DFT results

a-Al2O3 slab with 7.2 surface OH per nm², reaction [C5H7O2]* + Hf(NMe2)4 → NMe2* + [C5H7O2]Hf(NMe2)3* (Hf(NMe2)4 = tetrakis(dimethylamido)hafnium) at a full inhibitor layer of acetylacetone (enol) (bound by Hacac + OH* → C5H7O2* + H2O; 3.6 per nm²), less one molecule per cell,, in-plane cell area 1.11 nm², pressure of the gas 10 Pa / transition-state theory on HSE06-D3(BJ)//r2SCAN+rVV10 (remark: not checked against measurements; an unconfirmed saddle; one patch of a glass that a learned potential made; the product can fall back, so it assumes a further step that takes 1 s; the slab has a lower form; with estimated vibrations) / log10 of net reaction events per site per second at 150 °C, disregarding competing reactions: -30.6 / log10 of net reaction events per site per second at 250 °C, disregarding competing reactions: -27.0 / log10 of net reaction events per site per second at 350 °C, disregarding competing reactions: -25.9
a-HfO2 slab with 6.7 surface OH per nm², reaction O-H* + Hf(OtBu)4 → O-Hf(OtBu)3* + tBuOH (Hf(OtBu)4 = tetrakis(tert-butoxo)hafnium) at a full inhibitor layer of aniline (bound by aniline + OH* → C6H6N* + H2O; 4.2 per nm²), less one molecule per cell,, in-plane cell area 1.19 nm², pressure of the gas 10 Pa / transition-state theory on rev-vdW-DF2//r2SCAN+rVV10 (remark: not checked against measurements; a surface atom is drawn up, over an unknown barrier; an unconfirmed saddle; crowded by its periodic images; one patch of a glass that a learned potential made; with estimated vibrations) / log10 of net reaction events per site per second at 150 °C, disregarding competing reactions: -13.7 / log10 of net reaction events per site per second at 250 °C, disregarding competing reactions: -12.2 / log10 of net reaction events per site per second at 350 °C, disregarding competing reactions: -11.3
a-Si3N4 with an areal density of 4.3 per nm² for NH2 and 4.3 per nm² for NH, reaction [C11H19O2]* + Ru(tmm)(CO)3 → [C11H19O2]Ru(tmm)(CO)2* + CO (Ru(tmm)(CO)3 = tricarbonyl(trimethylenemethane)ruthenium) at a full inhibitor layer of 2,2,6,6-tetramethyl-3,5-heptanedione (enol) (bound by Hthd + NH2* → C11H19O2* + NH3; 1.7 per nm²), less one molecule per cell,, in-plane cell area 1.16 nm², pressure of the gas 10 Pa / transition-state theory on ωB97M-V//r2SCAN+rVV10 (remark: not checked against measurements; an unconfirmed saddle; its edge-sharing tetrahedra may be unusually reactive; one patch of a glass that a learned potential made; the reference layer relaxed to a lower form; the slab has a lower form; with estimated vibrations) / log10 of net reaction events per site per second at 150 °C, disregarding competing reactions: -16.4 / log10 of net reaction events per site per second at 250 °C, disregarding competing reactions: -13.3 / log10 of net reaction events per site per second at 350 °C, disregarding competing reactions: -11.2
clean Mo(110) surface, reaction C6H13* → C6H12 + H* at a full inhibitor layer of hexanethiol (bound by HexSH → C6H13* + S* + ½ H2; 2.6 per nm²), supercell area of 1.54 nm² / transition-state theory on rev-vdW-DF2//r2SCAN+rVV10 (remark: r2SCAN+rVV10 missed its lab check on layers' densities and losses; the loss may only thin the layer) / log10 of net reaction events per site per second at 150 °C, disregarding competing reactions: 5.1 / log10 of net reaction events per site per second at 250 °C, disregarding competing reactions: 7.7 / log10 of net reaction events per site per second at 350 °C, disregarding competing reactions: 9.4 / log10 of net reaction events per site per second at 450 °C, disregarding competing reactions: 10.6
bare TiN(100), reaction [C6H6N]* + HfCl4 → Cl* + [C6H6N]HfCl3 at a full inhibitor layer of aniline (bound by aniline → C6H6N* + ½ H2; 4.5 per nm²), 1.78 nm² cell, gas at 10 Pa / transition-state theory on rev-vdW-DF2//r2SCAN+rVV10 (remark: not checked against measurements; from a constrained structure, not a true saddle; in the adsorbed product the ligand only bridges to the surface; other bonds change too; the constraint may raise the top; with estimated vibrations) / log10 of net reaction events per site per second at 150 °C, disregarding competing reactions: -18.6 / log10 of net reaction events per site per second at 250 °C, disregarding competing reactions: -15.2 / log10 of net reaction events per site per second at 350 °C, disregarding competing reactions: -12.9
amorphous TiO2 with 4.1 OH per nm², reaction pyridine → C5H5N(H)* (in which the surface's O-H bond parts, with what it took from the surface in brackets), 1.46 nm² cell, gas at 10 Pa / transition-state theory on rev-vdW-DF2//r2SCAN+rVV10 (remark: this method missed its lab check on sticking probabilities; no saddle was found; one patch of a glass that a learned potential made; the product can fall back, so it assumes a further step that takes 1 s) / log10 of net reaction events per site per second at 150 °C, disregarding competing reactions: 2.4 / log10 of net reaction events per site per second at 250 °C, disregarding competing reactions: -0.5 / log10 of net reaction events per site per second at 350 °C, disregarding competing reactions: -2.5 / log10 of net reaction events per site per second at 450 °C, disregarding competing reactions: -3.9
H-passivated Si(110) with a single H bonded to every outermost Si atom, reaction Si-H* + SiCl4 → Si-Cl* + SiHCl3, in-plane cell area 1.25 nm², pressure of the gas 10 Pa / transition-state theory on ωB97M-V//r2SCAN+rVV10 (remark: r2SCAN+rVV10 missed its lab check on sticking probabilities) / log10 of net reaction events per site per second at 150 °C, disregarding competing reactions: -21.5 / log10 of net reaction events per site per second at 250 °C, disregarding competing reactions: -17.4 / log10 of net reaction events per site per second at 350 °C, disregarding competing reactions: -14.5 / log10 of net reaction events per site per second at 450 °C, disregarding competing reactions: -12.4
amorphous SiO2 with 4.1 OH per nm², reaction O-H* + RuO4 → O-RuO3(OH)* at a full inhibitor layer of (dimethylamino)trimethylsilane (bound by SiMe3(NMe2) + H* → SiC3H9* + C2H7N; 2.8 per nm²), 1.45 nm² cell, gas at 10 Pa / transition-state theory on rev-vdW-DF2//r2SCAN+rVV10 (remark: not checked against measurements; one patch of a glass that a learned potential made; the product can fall back, so it assumes a further step that takes 1 s; the slab has a lower form; with estimated vibrations) / log10 of net reaction events per site per second at 150 °C, disregarding competing reactions: -30.8 / log10 of net reaction events per site per second at 250 °C, disregarding competing reactions: -27.3 / log10 of net reaction events per site per second at 350 °C, disregarding competing reactions: -24.8
clean Cu(111) surface, reaction TaCl5 → TaCl4* + Cl* at a full inhibitor layer of butanethiol (bound by BuSH → C4H9S* + ½ H2; 6.1 per nm²), less one molecule per cell,, in-plane cell area 1.48 nm², pressure of the gas 10 Pa / transition-state theory on r2SCAN+rVV10 (remark: not checked against measurements; the product can fall back, so it assumes a further step that takes 1 s; with estimated vibrations) / log10 of net reaction events per site per second at 250 °C, disregarding competing reactions: -15.2 / log10 of net reaction events per site per second at 400 °C, disregarding competing reactions: -14.6 / log10 of net reaction events per site per second at 550 °C, disregarding competing reactions: -14.3
clean W(110) surface, reaction C5HF6O2* + H2 → Hhfac + H* at a full inhibitor layer of hexafluoroacetylacetone (enol) (bound by Hhfac → C5HO2F6* + ½ H2; 2.0 per nm²), in-plane cell area 1.48 nm², pressure of the gas 10 Pa / transition-state theory on r2SCAN+rVV10 (remark: this method missed its lab check on layers' densities and losses; the adsorbed molecule has a nearly broken bond) / log10 of net reaction events per site per second at 150 °C, disregarding competing reactions: -42.5 / log10 of net reaction events per site per second at 250 °C, disregarding competing reactions: -30.6 / log10 of net reaction events per site per second at 350 °C, disregarding competing reactions: -22.5 / log10 of net reaction events per site per second at 450 °C, disregarding competing reactions: -16.9
amorphous MoO3 with 4.1 OH/nm² (model of the native oxide on Mo), reaction O-H* + Ru(dmpd)2 → O-Ru(dmpd)* + Hdmpd (Ru(dmpd)2 = bis(2,4-dimethylpentadienyl)ruthenium), in-plane cell area 1.46 nm², pressure of the gas 10 Pa / transition-state theory on rev-vdW-DF2//r2SCAN+rVV10 (remark: this method missed its lab check on sticking probabilities; a structure isn't fully relaxed; an upper limit; from a constrained structure, not a true saddle; includes a surface proton's move; its electronic state is in doubt; one patch of a glass that a learned potential made; with estimated vibrations) / log10 of net reaction events per site per second at 150 °C, disregarding competing reactions: -6.3 / log10 of net reaction events per site per second at 250 °C, disregarding competing reactions: -6.1 / log10 of net reaction events per site per second at 350 °C, disregarding competing reactions: -5.9 / log10 of net reaction events per site per second at 450 °C, disregarding competing reactions: -5.8
Si0.5Ge0.5(100)-p(2×2) (bare surface, buckled dimers), reaction AsH3 → AsH2* + H*, in-plane cell area 1.22 nm², pressure of the gas 10 Pa / transition-state theory on rev-vdW-DF2//r2SCAN+rVV10 (remark: this method missed its lab check on sticking probabilities; a by-product's leaving isn't counted; a lower path may exist; one random arrangement of the alloy; the product can fall back, so it assumes a further step that takes 1 s) / log10 of net reaction events per site per second at 150 °C, disregarding competing reactions: 4.4 / log10 of net reaction events per site per second at 250 °C, disregarding competing reactions: 2.2 / log10 of net reaction events per site per second at 350 °C, disregarding competing reactions: 0.0 / log10 of net reaction events per site per second at 450 °C, disregarding competing reactions: -1.5
amorphous WO3 slab with a surface OH density of 4.1 per nm², modeling the native oxide on tungsten, reaction Ru(EtCp)(NC4H4) → RuC11H13N(H)* (in which the surface's O-H bond parts, with what it took from the surface in brackets; Ru(EtCp)(NC4H4) = (ethylcyclopentadienyl)(pyrrolyl)ruthenium), in-plane cell area 1.46 nm², pressure of the gas 10 Pa / transition-state theory on rev-vdW-DF2//r2SCAN+rVV10 (remark: this method missed its lab check on sticking probabilities; no saddle was found; one patch of a glass that a learned potential made; the product can fall back, so it assumes a further step that takes 1 s) / log10 of net reaction events per site per second at 150 °C, disregarding competing reactions: 1.0 / log10 of net reaction events per site per second at 250 °C, disregarding competing reactions: -2.0 / log10 of net reaction events per site per second at 350 °C, disregarding competing reactions: -4.0 / log10 of net reaction events per site per second at 450 °C, disregarding competing reactions: -5.4
hydroxylated monoclinic ZrO2(-111), with 4.5 bridging OH per nm², reaction O-H* + HfCl4 → O-HfCl3* + HCl at a full inhibitor layer of acetylacetone (enol) (bound by Hacac + OH* → C5H7O2* + H2O; 3.0 per nm²), less one molecule per cell,, 1.33 nm² cell, gas at 10 Pa / transition-state theory on r2SCAN+rVV10 (remark: not checked against measurements; a lower path may exist; from a constrained structure, not a true saddle; the reference layer relaxed to a lower form; the top may be a constrained point on the way into the layer; with estimated vibrations) / log10 of net reaction events per site per second at 150 °C, disregarding competing reactions: 2.3 / log10 of net reaction events per site per second at 250 °C, disregarding competing reactions: 3.9 / log10 of net reaction events per site per second at 350 °C, disregarding competing reactions: 4.1
clean Pt(111) surface, reaction Si(nPr)(OMe)3 → C6H15O3Si* + H* (by C-H scission; Si(nPr)(OMe)3 = trimethoxy(propyl)silane), in-plane cell area 1.07 nm², pressure of the gas 10 Pa / transition-state theory on rev-vdW-DF2//r2SCAN+rVV10 (remark: this method missed its lab check on sticking probabilities; assumes that the H is carried off; its electronic state is in doubt; with estimated vibrations) / log10 of net reaction events per site per second at 150 °C, disregarding competing reactions: 1.1 / log10 of net reaction events per site per second at 250 °C, disregarding competing reactions: 0.3 / log10 of net reaction events per site per second at 350 °C, disregarding competing reactions: -0.2 / log10 of net reaction events per site per second at 450 °C, disregarding competing reactions: -0.6
clean Ru(0001) surface, reaction HfCp(NMe2)3 → Hf(C5H5)(NMe2)2* + NMe2* (HfCp(NMe2)3 = (cyclopentadienyl)tris(dimethylamido)hafnium) at a full inhibitor layer of trimethoxy(propyl)silane (bound by Si(nPr)(OMe)3 → SiC6H15O3* + ½ H2; 1.9 per nm²), in-plane cell area 1.57 nm², pressure of the gas 10 Pa / transition-state theory on rev-vdW-DF2//r2SCAN+rVV10 (remark: not checked against measurements; a product has no bond to the surface, and might desorb; the inhibitors move aside, over an unknown barrier; the product can fall back, so it assumes a further step that takes 1 s; with estimated vibrations) / log10 of net reaction events per site per second at 150 °C, disregarding competing reactions: -36.9 / log10 of net reaction events per site per second at 250 °C, disregarding competing reactions: -33.8 / log10 of net reaction events per site per second at 350 °C, disregarding competing reactions: -31.6